an orthorhombic Pd6PtAu2Cd9(3 1 3) slab [#65] was studied in the study of adsorption in HSE06+D4 (starting from r²SCAN's structures), where its hydrogen adsorption energy E_ads at the HSE06-D4 level equals -0.38 eV, its sulfur adsorption energy E_ads at the HSE06-D4 level equals -1.04 eV and its HSE06+D4 adsorption energy difference (H minus S) equals 0.66 eV.